potassium iron chromium fluoride KFeCrF6 in Imma; PBE+U; formation energy from the elements -2.94 eV per atom
DyFe6Si6 in P6/mmm; PBE; formation energy from the elements -0.47 eV per atom
TaGeC2 in P3m1, P3m1-ordered, unlike-pair fraction 38%; r2SCAN; formation energy from the elements 0.22 eV per atom
magnesium zinc oxide MgZn4O5 in R-3m; SevenNet-l3i5 (machine-learned potential); bulk elastic modulus 168 GPa
Sb2RuCoO6 in P4mm; rev-vdW-DF2; near-Fermi-level density of states (DOS, window half-width ≈ 0.2 eV) 0.603 states/eV per atom; near-EF spin polarization -39.47 %; maximum atom-resolved spin moment 2.538 μ_B
CdZnAsBr in R3m; LDA (remark: doubtful: it includes the strain energy of another functional's geometry); formation energy from the elements -0.29 eV per atom
BaSrNbTiO6 in Pmmm; r2SCAN; formation energy from the elements -3.33 eV per atom
TaSi3CGe3 in Cm; PBEsol; near-Fermi-level density of states (DOS, window half-width ≈ 0.2 eV) 0.445 states/eV per atom
ZrPt3Se5Te3 in P3m1; PBE+D3(BJ); formation energy from the elements -0.60 eV per atom
niobium monoarsenide (NbAs) in I41md, (001) in-plane biaxial strain of +2.4%; PBE; E_strained − E_unstrained 16.84 meV per atom; average of the two in-plane principal stresses (tension taken as positive) 6.662 GPa
titanium tin sulfide TiSnS4, sheet, +2.4% in-plane biaxial strain; PW91; E_vac − E_CBM 6.50 eV
Cd4Hg2S5Te in P3m1; PBE (remark: doubtful); C13 32.55 GPa; C33 80.05 GPa; C44 12.87 GPa
2H-WSe2 in P63/mmc, +1.6% biaxial strain in the (0001) plane; PBE+D3(BJ); out-of-plane strain normal to (0001) -0.599 %
lead tin arsenide PbSnAs2 in R3m; HSE06@PBE (remark: doubtful: the step to a band edge, which was taken from another method's bands, may not hold here); calculated direct band gap 0.793 eV
hafnium niobium chromium carbide Hf2Nb2CrC5 in R3m; PBEsol; magnetic moment per atom 0.16 μB/atom
cadmium indium gallium oxide CdInGaO4 in Imma, (100) in-plane biaxial strain of -2.25%; PBE; V/N 12.9 Å³ per atom
barium chromium antimonide BaCrSb2 in I4/mmm; LAK; near-Fermi-level density of states (DOS, window half-width ≈ 0.2 eV) 0.644 states/eV per atom; maximum atom-resolved spin moment 3.723 μ_B
La2PtO4 in I4/mmm; PBEsol; formation energy from the elements -2.29 eV per atom
Mo2GaC MAX phase, (0001) in-plane biaxial strain of +1.5%; PBE; near-Fermi-level density of states (DOS, window half-width ≈ 0.2 eV) 0.567 states/eV per atom
GaAlAsP in Cm, [100] axis strained uniaxially by +3%; GFN1-xTB (tight binding); E_strained − E_unstrained 5.448 meV per atom; tension-positive uniaxial stress 2.586 GPa
AlSb in F-43m, +3% biaxial strain in the (001) plane, other dimensions held; LDA; E_strained − E_unstrained 18.41 meV per atom; average of the two in-plane principal stresses (tension taken as positive) 3.293 GPa
tantalum(IV) telluride (TaTe2) in Pnma; r2SCAN; near-Fermi-level density of states (DOS, window half-width ≈ 0.4 eV) 0.495 states/eV per atom
MnRuCo2Pb2 intermetallic in P-3m1, [1-100] axis strained uniaxially by +1.5%; PBE; calculated bandgap 0.00 eV
BaF2 in Pnma, on the lattice of PbF2; PBE; CBM effective mass 0.68 m₀